DFT results

Compound; Symmetry; Case; Method; Remark; Result
ScAl3C3 (scandium aluminum carbide); P63/mmc; uniaxial strain ∥ [0001]: +1%, transverse dimensions constant; CHGNet 0.3.0 (machine-learned potential); -; "total energy per atom referenced to zero strain 0.691 meV/atom; uniaxial stress σ (positive in tension) 2.121 GPa"
As2Se3; C2/m; +2% uniaxial deformation along [001]; PBE+D3(BJ); -; "total energy per atom referenced to zero strain 1.310 meV/atom; uniaxial stress σ (positive in tension) 0.955 GPa"
ordered Mo0.25W0.75S2; Imm2; uniaxial strain ∥ [001]: +2.4%, transverse dimensions constant; PBE+D3(BJ); -; "total energy per atom referenced to zero strain 7.084 meV/atom; uniaxial stress σ (positive in tension) 5.490 GPa"
Y2Sc3N5 (yttrium scandium nitride); R-3m; -1% uniaxial deformation along [0001]; PET-OMAD-S (machine-learned potential); -; "total energy per atom referenced to zero strain 1.410 meV/atom; uniaxial stress σ (positive in tension) -3.517 GPa"
CGe2Si2Sn; P3m1; biaxially strained by +2% in the (0001) plane, cell otherwise fixed; DFT (PBEsol); -; "total energy per atom referenced to zero strain 10.48 meV/atom; direction-averaged in-plane stress σip (positive for tension) 4.140 GPa"
CGe4Sn3; P3m1; biaxially strained by -2.25% in the (10-10) plane, cell otherwise fixed; GFN1-xTB (tight binding); doubtful: the cells may differ in a second way, such as a distortion that only some of them made, so their differences needn't come from the stated change; "total energy per atom referenced to zero strain 9.882 meV/atom; direction-averaged in-plane stress σip (positive for tension) -3.754 GPa"
ordered Cd0.4Zn0.6S; R3m; biaxial ε∥ = +1.2%, (0001) plane; PET-OMAD-S (machine-learned potential); -; "total energy per atom referenced to zero strain 2.206 meV/atom; direction-averaged in-plane stress σip (positive for tension) 1.363 GPa"
HfTi2ZrO8 (hafnium titanium zirconium oxide); Pmm2; applied [010]–[001] shear of +5.4%; SevenNet-0 (machine-learned potential); -; "total energy per atom referenced to zero strain 3.682 meV/atom; τ 1.753 GPa"